First-principles data

According to rev-vdW-DF2, an ordered monolayer of the amine C4H11N (R-NH2 → RNH2*, R = butyl) on bare tetragonal SrTiO3(001), TiO2-ended (1-molecule cell, 3.3 molecules/nm²) has a number of gauche bonds in the tails of 0 per cell, a mean number of bonds to the surface of 1 per molecule and a bond length from the molecule's N to the surface's Ti of 2.23 Å.
According to rev-vdW-DF2, an ordered monolayer of the sulfonic acid C8H18O3S (R-SO3H → RSO3* + H*, R = octyl, H* on a surface anion) on clean RuO2(110) surface (1-molecule cell, 2.55 molecules/nm²) (remark: r2SCAN+rVV10's magnetism here may be an artefact; without spin, though the layer may be magnetic) has a number of gauche bonds in the tails of 0 per cell, a mean number of bonds to the surface of 2 per molecule and a mean bond length from the molecule's O to the surface's Ru of 2.14 Å.
According to rev-vdW-DF2, an ordered monolayer of the alcohol C12H26O (R-OH → RO* + ½ H2, R = dodecyl) on Co(0001) (clean surface) (2-molecule cell, 5.44 molecules/nm²) has a number of gauche bonds in the tails of 0 per cell, a mean number of bonds to the surface of 3 per molecule and a mean bond length from the molecule's O to the surface's Co of 2.01 Å.
According to rev-vdW-DF2, an ordered monolayer of the aminosilane C16H37NSi (O-H* + R-SiMe2(NMe2) → O-SiMe2R* + HNMe2, R = dodecyl) on hydroxylated rutile SnO2(110), with 4.7 terminal OH and 4.7 bridging OH per nm² (1-molecule cell, 2.33 molecules/nm²) (remark: sensitive to the slab's thickness) has a number of gauche bonds in the tails of 0 per cell, a mean number of bonds to the surface of 1 per molecule and a bond length from the molecule's Si to the surface's O of 1.69 Å.
According to rev-vdW-DF2, an ordered monolayer of the alcohol C10H5F17O (R-OH → RO* + ½ H2, R = 1H,1H,2H,2H-perfluorodecyl) on clean TiN(100) surface (1-molecule cell, 2.8 molecules/nm²) has a number of gauche bonds in the tails of 0 per cell, a mean number of bonds to the surface of 1 per molecule and a bond length from the molecule's O to the surface's Ti of 1.86 Å.
At the rev-vdW-DF2 level, an ordered monolayer of the phosphonic acid C6H6F9O3P (R-PO(OH)2 → RPO3H* + H*, R = 1H,1H,2H,2H-perfluorohexyl, H* on a surface anion) on adsorbate-free monoclinic HfO2(001) surface (2-molecule cell, 2.53 molecules/nm²) (remark: protons moved, so the layer isn't quite the equation's product; includes a rearrangement of the surface) shows a number of gauche bonds in the tails of 0 per cell, a mean number of bonds to the surface of 4 per molecule and a mean bond length from the molecule's O to the surface's Hf of 2.26 Å.
According to rev-vdW-DF2, an ordered monolayer of the thiol C8H18S (R-SH → RS* + ½ H2, R = octyl) on bare CoSi2(111), ending in a Si-Co-Si trilayer (2-molecule cell, 5.47 molecules/nm²) has a number of gauche bonds in the tails of 0 per cell, a mean number of bonds to the surface of 2 per molecule, a mean bond length from the molecule's S to the surface's Si of 2.22 Å and a mean bond length from the molecule's S to the surface's Co of 2.30 Å.
According to rev-vdW-DF2, an ordered monolayer of the thiol C11H25NS (R-SH → RS* + ½ H2, R = 11-aminoundecyl) on bare Ag(111) (3.97 molecules per nm², 2 per cell) (remark: without the metal adatoms that real thiolates bind) has a number of gauche bonds in the tails of 0 per cell, a mean number of bonds to the surface of 2.5 per molecule and a mean bond length from the molecule's S to the surface's Ag of 2.59 Å.
According to rev-vdW-DF2, an ordered monolayer of the phosphonic acid C10H6F17O3P (R-PO(OH)2 → RPO3* + H2, R = 1H,1H,2H,2H-perfluorodecyl) on bare NiAl(110) (2.89 molecules per nm², 1 per cell) has a number of gauche bonds in the tails of 0 per cell, a mean number of bonds to the surface of 4 per molecule, a mean bond length from the molecule's O to the surface's Al of 1.90 Å and a bond length from the molecule's O to the surface's Ni of 2.06 Å.
At the rev-vdW-DF2 level, an ordered monolayer of the thiol C10H5F17S (R-SH → RS* + ½ H2, R = 1H,1H,2H,2H-perfluorodecyl) on adsorbate-free θ-phase TaN(0001) with Ta as the top layer (1-molecule cell, 2.69 molecules/nm²) shows a number of gauche bonds in the tails of 0 per cell, a mean number of bonds to the surface of 3 per molecule and a mean bond length from the molecule's S to the surface's Ta of 2.55 Å.
At the rev-vdW-DF2 level, an ordered monolayer of the thiol C12H26S (R-SH → RS* + ½ H2, R = dodecyl) on Re(0001) (clean surface) (1-molecule cell, 3.81 molecules/nm²) shows a number of gauche bonds in the tails of 0 per cell, a mean number of bonds to the surface of 3 per molecule and a mean bond length from the molecule's S to the surface's Re of 2.59 Å.
At the rev-vdW-DF2 level, an ordered monolayer of the alkyne C14H26 (R-C≡CH → RCC* + ½ H2, R = dodecyl) on Au(111) (clean surface) (2-molecule cell, 3.92 molecules/nm²) (remark: without the herringbone reconstruction) shows a number of gauche bonds in the tails of 0 per cell, a mean number of bonds to the surface of 3 per molecule and a mean bond length from the molecule's C to the surface's Au of 2.27 Å.